DFT results

1. nickel monoaluminide (#221), one He atom captured by the Ni monovacancy: RPBE on rescaled r2SCAN geometries (remark: not checked against measurements) base-10 logarithm of the number of vacancies per host atom needed to bind half of the helium atoms at 100 °C -38.7, base-10 logarithm of the number of vacancies per host atom needed to bind half of the helium atoms at 400 °C -21.1, base-10 logarithm of the number of vacancies per host atom needed to bind half of the helium atoms at 800 °C -12.9